First-principles data

tetragonal Gd2CuO4 [I4/mmm]
functional: r2SCAN+U+rVV10
shear modulus: 73 GPa
Young's modulus: 189 GPa

triclinic PaO(BO3) [P-1]
functional: r2SCAN+rVV10
shear modulus: 32 GPa
Young's modulus: 88 GPa

monoclinic BaRuP2O7 [P21/c]
functional: r2SCAN+rVV10
shear modulus: 36 GPa
Young's modulus: 94 GPa

CaLaRu2Ge2 [Pmma]
functional: r2SCAN meta-GGA
shear modulus: 40 GPa
Young's modulus: 100 GPa

trigonal RbSc2Ti3N6 [P-3m1]
functional: r2SCAN meta-GGA
shear modulus: 119 GPa
Young's modulus: 295 GPa

cubic Co3FeN4 [P-43m]
functional: r2SCAN meta-GGA
shear modulus: 66 GPa
Young's modulus: 177 GPa

Mg2FeIr2 [I4/mmm]
functional: r2SCAN meta-GGA
shear modulus: 76 GPa
Young's modulus: 185 GPa

Mg2Pt4As [P4/mmm]
functional: r2SCAN meta-GGA
shear modulus: 66 GPa
Young's modulus: 174 GPa

rhombohedral Sc6Ni14PtSi7 [R3m]
functional: r2SCAN meta-GGA
shear modulus: 84 GPa
Young's modulus: 216 GPa

trigonal Sr8Ag3Te10 [P-3m1]
functional: r2SCAN meta-GGA
shear modulus: 13 GPa
Young's modulus: 35 GPa

rhombohedral Sc29S35 [R-3]
functional: r2SCAN+rVV10
shear modulus: 41 GPa
Young's modulus: 102 GPa

triclinic Mg7HfSn7GeF48 [P1]
functional: r2SCAN meta-GGA
shear modulus: 27 GPa
Young's modulus: 55 GPa

LiSrBiMoO6 [Pna21]
functional: r2SCAN meta-GGA
shear modulus: 20 GPa
Young's modulus: 50 GPa

orthorhombic VOF3 [Imm2]
functional: r2SCAN+rVV10
shear modulus: 28 GPa
Young's modulus: 64 GPa

orthorhombic Ac2AgS [Cmcm]
functional: r2SCAN+rVV10
shear modulus: 25 GPa
Young's modulus: 66 GPa

monoclinic ordered Sn0.1Ge0.9 [P2/c]
functional: r2SCAN+rVV10
shear modulus: 50 GPa
Young's modulus: 122 GPa